Calculated properties

| formula | case | method | remark | result |
|---|---|---|---|---|
| H-covered 4H-SiC(0001) | neutral N atom on Si's site, 0.98 nm² cell | HSE06-D3(BJ)//r2SCAN+rVV10 | its k-points omit Γ, so the gap may be too wide | calculated gap of the thin slab with its surface states (with N in the top atomic layer, without that site's H) 2.94 eV; highest occupied level of the slab (with N in the top atomic layer, without that site's H, relative to vacuum) -5.87 eV; lowest unoccupied level of the slab (with N in the top atomic layer, without that site's H, relative to vacuum) -2.92 eV |
| the gas-phase dissociative electron attachment e⁻ + BMe2(OMe) → BMe(OMe)⁻ + CH3 | - | PBE0-D3(BJ)//ωB97X-D3(BJ) | not checked against measurements | thermochemical threshold Eth(0 K) 4.22 eV |
| Cl_1 on Ru(0001) | - | transition-state theory on RPBE with r2SCAN+rVV10's prefactor | the same calculation in r2SCAN+rVV10 missed its lab check on barriers | Γ_hop per path in the easiest direction at 25 °C 5.5e+09 s⁻¹; Γ_hop per path in the easiest direction at 100 °C 2e+10 s⁻¹; Γ_hop per path in the easiest direction at 250 °C 9e+10 s⁻¹ |
| amorphous In-Ga-Zn oxide (In:Ga:Zn = 2:2:1) | Zn atom (bonded to 4 O at 1.96 to 2.06 Å), defect-free, quenched sample 2 | LAK on r2SCAN geometries | such values missed their lab check; a learned potential made the glass | C_Q(⁶⁷Zn) 13.4 MHz |
| Si–N scission by HF₂⁻(aq) in SiH(NH₂)₂-NHSiH₃ (H-rich nitride/polysilazane cluster model) | 3 additional explicit water molecules, 1 M etchant, associative mechanism | ωB97M-V/C-PCM//B3LYP-D4 | this method missed its lab check; probably overstates the barrier, as another protonated group would leave first; ωB97M-V's Si-N barriers are far below those from measured etch rates | maximum Gibbs energy rise from the reactants or any minimum to a later transition state at 25 °C 65.2 kJ/mol; log10 of the per-bond transition state theory rate in s⁻¹ at 25 °C in 1 M etchant 1.4 |
| CH2 adsorbed on α-quartz SiO2(0001) with 9.7 geminal silanols per nm² | coverage 0.70 per nm², intact | r2SCAN+rVV10 | this method missed its lab check; at best metastable, as a reacted form is lower in r2SCAN+rVV10 | energy of adsorption, negative when adsorption is favorable -0.78 eV |
| HfCl4 adsorbed on fluorinated bixbyite Y2O3(111), with 9.3 F per nm² | coverage 0.52 per nm², intact | r2SCAN+rVV10 | one of several forms of this termination | surface preparation energy (distortion to the adsorption geometry) 1.51 eV; deformation energy of the adsorbate 2.32 eV; interaction energy (E_int) of the distorted fragments, adsorbate and surface -6.56 eV; E_ads,nl (nonlocal dispersion part of the adsorption energy) -0.50 eV; adsorption ΔZPE 0.02 eV; top harmonic vibrational wavenumber of the adsorbate 369 cm-1 |
| CH₃N(CH₃)CH₂CHN(CH)CH₃ adsorbed on the Al/Co-terminated CoAl(110) surface | - | RPBE//rev-vdW-DF2 | the same calculation in rev-vdW-DF2 missed its lab check | formation energy referenced to gas-phase CH₄, NH₃ and H₂ 8.07 eV |